Calculated properties

Formula & Space group & System & Functional & Remark & Result \\
\hline
TaCo₃ & - & film with its surfaces parallel to the (0001) planes, ~10 Å thick, outermost Co replaced by Al & PBEsol & - & average DOS within approximately ±0.2 eV of the Fermi level 0.804 states/eV per atom; spin polarisation of the electronic states near the Fermi level -8.45 %; maximum spin magnetic moment on a single atom 0.162 μ_B \\
CdZnO₂(11-20) surface & No. 156 & film thickness 5.2 Å & PBE & - & average distance from each atom to its closest neighbor 1.985 Å; distance between the top and bottom atomic planes of the slab 3.672 Å; minimum nearest-neighbour distance 1.885 Å \\
Cd₂SeTe & No. 156 & - & LDA & - & enthalpy of formation -0.42 eV/atom \\
SnSi₂CGe₂ & No. 156 & Sb at the Ge position (next to 3 Si and 1 Sn), 1 out of 8 & SevenNet-0+D3(BJ) (machine-learned potential) & - & substitution energy 0.51 eV \\
CdZn₄S₄Te(11-20) surface & No. 160 & film thickness 4.0 Å & PBE & - & surface energy per unit area 0.19 J m⁻² \\
HfGe₂SiO₈ & No. 47 & Ga at the Ge position (site 1 of 2), 1 out of 6 & HSE06 & doubtful & total spin moment per cell 0.000 μ_B; maximum spin magnetic moment on a single atom 0.000 μ_B \\
Sb₄S₃Te₃ & No. 1 & Br at the Te position (site 3 of 3), 1 out of 9 & PBE+D3(BJ) & - & lattice parameter a 4.118 Å; b 7.090 Å; c 9.814 Å; mean dopant-site bond length (CN = 3) 3.042 Å; atomic volume change ΔΩ/Ω0 0.900 % \\
Cd₂Zn₃S₅(11-20) surface & No. 160 & film thickness 4.0 Å & PBE & - & EA 3.64 eV \\